DFT results

an unsupported (101) nanosheet comprising 8 cationic layers of orthorhombic Pca21-Hf0.5Zr0.5O2 (polar axis c, Hf and Zr in alternate planes, with 1 × (O replaced by N on the positive face and O replaced by F on the negative face) per 37 Å² cell) was studied in HSE06 on r2SCAN+rVV10 geometries (remark: this method missed its lab check; the k-mesh can miss a band edge), where its ionisation energy (from the bulk band edge, polarization's positive face) equals 7.53 eV and its ionisation energy (from the bulk band edge, polarization's negative face) equals 8.13 eV.
a free-standing (111) film of 5 cation layers cut from polar orthorhombic (Pca21) HfO2 (polar axis c, with 4 H2O taken up on each face per 45 Å² cell) was studied in r2SCAN+rVV10 (remark: not checked against measurements; some molecules are loosely bound and turn easily; sensitive to the arrangement of H; the k-mesh can miss a band edge), where its ionisation energy (polarization's positive face) equals 4.29 eV, its ionisation energy (polarization's negative face) equals 6.04 eV, its electron affinity (polarization's positive face) equals 0.93 eV, its electron affinity (polarization's negative face) equals 2.69 eV and its theoretical band gap (counting any surface states) equals 3.4 eV.